Simulation summary

crystal, space group, case, method, result
Zn3CaS4, Pmn2_1, -, DFT-r2SCAN, density ρ 3.63 g/cc; signed distance to the hull of all other phases (positive above) 67 meV/atom; E_coh per atom 3.57 eV/atom
Nb4B, P4/nbm, -, DFT-r2SCAN, density ρ 7.79 g/cc; signed distance to the hull of all other phases (positive above) 312 meV/atom; E_coh per atom 6.43 eV/atom; electronic density of states at the Fermi level N(EF) 1.04 per eV per atom
Be12Sb4O21, Cmc2_1, -, DFT-r2SCAN, density ρ 4.53 g/cc; signed distance to the hull of all other phases (positive above) -9 meV/atom; E_coh per atom 5.54 eV/atom
Ga2ZnSiS6, P1, -, r2SCAN+rVV10, density ρ 3.39 g/cc; signed distance to the hull of all other phases (positive above) 22 meV/atom; E_coh per atom 3.93 eV/atom
Sc2ZnS4 thiospinel, -, -, r2SCAN+rVV10, density ρ 3.29 g/cc; E_coh per atom 5.06 eV/atom
TiCeGe2, P2_1/m, -, DFT-r2SCAN, density ρ 6.53 g/cc; signed distance to the hull of all other phases (positive above) 78 meV/atom; E_coh per atom 4.82 eV/atom; electronic density of states at the Fermi level N(EF) 0.46 per eV per atom
Pd2NiF6, P6_3/mcm, -, r2SCAN+U, density ρ 4.50 g/cc; signed distance to the hull of all other phases (positive above) 122 meV/atom
Hg2PoS, R3m, -, r2SCAN+rVV10, density ρ 8.48 g/cc; signed distance to the hull of all other phases (positive above) 99 meV/atom; E_coh per atom 1.80 eV/atom; electronic density of states at the Fermi level N(EF) 0.17 per eV per atom
Ta2Ga4Ge, Cmcm, no spin, DFT-r2SCAN, density ρ 10.72 g/cc; E_coh per atom 4.64 eV/atom; electronic density of states at the Fermi level N(EF) 0.163 per eV per atom
Sc2FeYO6, Pnma, -, r2SCAN+U, density ρ 4.26 g/cc
MoNiO3, Pm, -, r2SCAN+U, density ρ 6.24 g/cc; signed distance to the hull of all other phases (positive above) 84 meV/atom; electronic density of states at the Fermi level N(EF) 0.07 per eV per atom
Bi3In4PdSb, P-43m, -, r2SCAN+rVV10, density ρ 7.34 g/cc; signed distance to the hull of all other phases (positive above) 215 meV/atom; E_coh per atom 2.83 eV/atom; electronic density of states at the Fermi level N(EF) 0.14 per eV per atom